Simulation summary

LC-ωPBE-D3(BJ)/SMD//B3LYP-D4 predicts that the aqueous cleavage of the Si-N bond of Si(SiH3)3-NHSiH3 (a cluster model of silicon-rich nitride) by HF with H3O⁺ (3 further explicit waters, etchant at 1 mol/L, its parts already together, associative path) (remark: this method missed its lab check) has a Gibbs energy of the reactant complex relative to the separated reactants (25 °C) of 10.5 kJ/mol, a Gibbs energy of the first transition state relative to the separated reactants (Si-F forms and 2 H transfers, 25 °C) of 13.4 kJ/mol, a Gibbs energy of the intermediate relative to the separated reactants (adduct, 25 °C) of -1.4 kJ/mol and a Gibbs energy of the product complex relative to the separated reactants (25 °C) of -35.6 kJ/mol.
r2SCAN+rVV10 gives 5 Mg atoms clustered on an α-cristobalite SiO2(101) surface having 4.9 single surface hydroxyls (one OH per Si) per nm² (energetically preferred flat adsorption geometry) (remark: may include a change of the surface itself) a shortest Mg-Mg distance within the cluster of 3.02 Å, a shortest distance to a surface O atom of 2.14 Å, a net Bader charge on the cluster of 0.55 e, a net Hirshfeld spin moment on the cluster of 0.1 μB and an adhesion energy against the free cluster frozen in this shape (positive if bound) of 1.36 eV.
HSE06 gives Cr_i in ZnTe [F-43m] (remark: the guest may have taken a host atom's site) a distance from the Cr atom to its nearest neighbour, Zn (charge -1) of 2.59 Å.
RPBE//rev-vdW-DF2 predicts that Ir(acac)3(ads) → Ir(CH3C(O)CC(CH3)O)(acac)2(ads) + H(ads) on Al-precovered Ir(111) (11.2 Al/nm²) (1.61 nm² cell, acac: acetylacetonate) (remark: the surface itself rearranges; the layer rearranges into a higher form than its reference, and a lower one may exist; the search may have missed a lower arrangement of the layer; the reactant is unbound in this method, so this means little) has an activation barrier from the adsorbed reactant of 1.42 eV.
PBEsol predicts that interstitial C at the 1/2⟨111⟩ 71° mixed dislocation in W [Im-3m] (Burgers vector 1/2⟨111⟩, line along ⟨111⟩, glide plane (110), one defect per 8.2 Å of line) has a distance from C to its nearest atom (in the bulk) of 1.94 Å and a Löwdin charge of C (in the bulk) of -0.68 e.
r2SCAN with half a core hole predicts that the mean spectrum of 8 random O atoms in a-InGaZnO (In:Ga:Zn = 1:3:6) (undefected host, quenched structure no. 6, broadening width 1 eV, energies corrected to reproduce the experimental peak in ZnO) (remark: such values missed their lab check; a learned potential made the glass) has an onset of the O K-edge absorption (where the cross-section reaches 0.25 Mb) of 532.22 eV, a centroid of the O K-edge absorption (over 528 to 548 eV) of 538.90 eV and a peak energy of the O K-edge absorption (the only peak) of 537.0 eV.
transition-state theory on RPBE with r2SCAN+rVV10's prefactor predicts that one Ta adatom on strained Cu(111) (ε_xx = ε_yy = +3%) (remark: not checked against measurements; only a scale, as the barrier is under 3 kT) has a rate per path of hopping in the easiest direction (25 °C) of 1.9e+11 s⁻¹, a rate per path of hopping in the easiest direction (100 °C) of 3.2e+11 s⁻¹, a rate per path of hopping in the easiest direction (250 °C) of 5.6e+11 s⁻¹ and a rate per path of hopping in the easiest direction (400 °C) of 7.6e+11 s⁻¹.
TASK predicts that substitutional Al on an Ga site near the amorphous HfO2/amorphous InGaZnO4 interface (at a depth of 2.9 Å in amorphous InGaZnO4 from interface 1) (remark: one site in one model; shallow levels aren't counted) has a stable charge with the Fermi level at the VBM of amorphous InGaZnO4 of 1 e and a stable charge with the Fermi level at the CBM of amorphous InGaZnO4 of 0.00 e.